Computed values

PBEsol predicts that PdHf7N8 (space group Cm, no. 8) (short dopant–dopant distance) (remark: doubtful) has an energy change ΔE on forming the pair from isolated defects of -0.481 eV.

r2SCAN gives Mg4Pd9AuP4 (space group Cm) (far pair) (remark: doubtful) an energy change ΔE on forming the pair from isolated defects of 0.714 eV.

r2SCAN gives Cu7GaPt8 (space group C2/m, no. 12) (short dopant–dopant distance) (remark: doubtful) an energy change ΔE on forming the pair from isolated defects of 0.069 eV.

vdW-DF2 predicts that Ag2Rb4As2SeS7 (space group P1, no. 1) (short dopant–dopant distance) (remark: doubtful: it includes the strain energy of another functional's geometry) has an energy change ΔE on forming the pair from isolated defects of 0.003 eV.

rev-vdW-DF2 predicts that Ru4SeCl9Br2 (space group Pmm2) (far pair) (remark: doubtful: it includes the strain energy of another functional's geometry) has an energy change ΔE on forming the pair from isolated defects of 0.066 eV.

r2SCAN+D3(BJ) predicts that Sn2Zn2Ag4S2Te5I (space group P1, no. 1) (pair in the middle configuration) (remark: doubtful) has an energy change ΔE on forming the pair from isolated defects of -0.354 eV.

PBEsol gives Al7Ga7O12F2 (space group P-1, no. 2) (short dopant–dopant distance) (remark: doubtful) an energy change ΔE on forming the pair from isolated defects of -0.067 eV.

rev-vdW-DF2 gives ZrNa2Ge2SO6 (space group P1, no. 1) (short dopant–dopant distance) (remark: doubtful: it includes the strain energy of another functional's geometry) an energy change ΔE on forming the pair from isolated defects of 0.218 eV.

MACE-MPA-0 (machine-learned potential) gives AlMnY3PS6 (space group P1, no. 1) (two widely spaced dopants) (remark: not the ground state) an energy change ΔE on forming the pair from isolated defects of 0.073 eV.

PBEsol predicts that Sc7Y7Te2Se12 (space group P1, no. 1) (short dopant–dopant distance) (remark: doubtful: the cell, or its vacuum, may be too small for this result) has an energy change ΔE on forming the pair from isolated defects of -0.038 eV.

HSE06 gives AlPd11Sn4 (space group Ama2) (far pair) (remark: doubtful: it includes the strain energy of another functional's geometry) an energy change ΔE on forming the pair from isolated defects of 0.489 eV.

HSE06 predicts that Ru8PbB9 (space group R3m) (far pair) (remark: doubtful: it includes the strain energy of another functional's geometry) has an energy change ΔE on forming the pair from isolated defects of -0.433 eV.